Calculated properties

ZrCl4(ads) on a-SiO2, OH site density 4.1 /nm² (intact molecule, surface coverage 0.69 nm^-2) was studied in HSE06-D3//r2SCAN+rVV10 (remark: the same calculation in r2SCAN+rVV10 missed its lab check; distant slab atoms move, so it may depend on the cell's size; one small patch, and a learned potential made the glass; the surface is metastable, as it has a lower form), where its E_slab+ads − E_slab − E_ads,free equals -1.34 eV.